hexagonal Zr2CoGa3 (P63/mmc, #194) / r2SCAN / EFG tensor eigenvalue V_zz for Zr 2.09 ×10²¹ V/m² / electric field gradient asymmetry η at the zirconium nucleus 0.00 / abs(C_Q) for Zr 8.90 MHz / highest NQR transition frequency for Zr 2.67 MHz / EFG tensor eigenvalue V_zz for Co 3.82 ×10²¹ V/m² / electric field gradient asymmetry η at the cobalt nucleus 0.00
tetragonal Mn2Ni9Sb (P4/mmm, #123) / r2SCAN / saturation magnetic polarisation J_s 1.00 T / electron spin polarisation at ε_F -25 %